Calculations on cubic Cu₂Ge in Fm3̄m with DFT (PBEsol) yield an average volume per atom of 14.6 A^3/atom. Calculations on monoclinic ruthenium tetroxide in C2/c (at 3 GPa) with r²SCAN+D3(BJ) yield an average volume per atom of 13.0 A^3/atom. With DFT (PBEsol), we obtain for tetragonal NbAuAl₂ in P4/mmm (biaxially strained by +1% in the (100) plane) an average volume per atom of 16.1 A^3/atom. Calculations on PdPtAgGa in I4/mmm (-1% biaxial strain in the (001) plane) with HSE06 hybrid DFT yield an average volume per atom of 15.3 A^3/atom. Calculations on CaAuLiGe2 in I-4m2 with r2SCAN meta-GGA yield an average volume per atom of 19.3 A^3/atom. With DFT (PBEsol), we obtain for orthorhombic Zr₄C₃O in Cmmm an average volume per atom of 12.5 A^3/atom. Calculations on tetragonal MgPt₆Sn in P4/mmm with HSE03+SOC yield an average volume per atom of 15.6 A^3/atom. Calculations on tetragonal SrSc₂In₃ in P4/mmm with r²SCAN+SOC yield an average volume per atom of 25.6 A^3/atom. With MACE-MPA-0 (machine-learned potential), we obtain for tetragonal Sr₄Ti₃O₁₀ in I4/mmm an average volume per atom of 13.0 A^3/atom. Calculations on Sn3GeS2Se6 in P3m1 (+1.2% uniaxial strain along [1-100]) with r²SCAN+D3(BJ) yield an average volume per atom of 24.7 A^3/atom. Calculations on monoclinic lead metavanadate in C2/m with HSEsol yield an average volume per atom of 15.5 A^3/atom. With DFT-LDA, we obtain for rhombohedral Sn₇S₃Se₄ in R3m an average volume per atom of 24.5 A^3/atom.